## amorphous InGaZnO4 (cooled at 3 K/ps), In atom (bonded to 6 O at 2.09 to 2.29 Å) (the higher in coupling of 2 such), defect-free, quenched sample 8
HSE06 on r²SCAN geometries results
remark: such values missed their lab check, which had only other elements; a learned potential made the glass
¹¹⁵In C_Q: 128 MHz